Simulation summary

Compound, Symmetry, Functional, Formation enthalpy [eV atom⁻¹]
orthorhombic NiGeWO6, No. 60, r²SCAN+U, -1.84